{"compound": "SnLaRbBr6", "space_group": "No. 149", "method": "MACE-MPA-0 (machine-learned potential)", "elastic stiffness constant C44 [GPa]": 4.00, "isotropic Poisson ratio (VRH)": 0.300, "longitudinal sound velocity v_l (polycrystalline) [km/s]": 1.997, "S-wave velocity of the polycrystalline material [km/s]": 1.067, "Θ_D (elastic) [K]": 99.98}
{"compound": "ZnYAsO", "space_group": "No. 166", "method": "DFT (PBEsol)", "electron effective mass [m_e]": 0.34}
{"compound": "PdIr2Si2", "space_group": "No. 127", "method": "DFT (PBEsol)", "bulk modulus [GPa]": 260}
{"compound": "SrBa3", "space_group": "No. 225", "method": "WC", "E_form [eV atom⁻¹]": 0.0}